First-principles data

[rev-vdW-DF2] SnNbSe2Te2 (P3m1, No. 156): D(E) averaged from about 0.2 eV below to about 0.2 eV above EF = 0.815 states/eV per atom
[DFT-PBEsol] TaSnS3Se (P3m1, No. 156), on the lattice of VSnS3Se: D(E) averaged from about 0.2 eV below to about 0.2 eV above EF = 0.345 states/eV per atom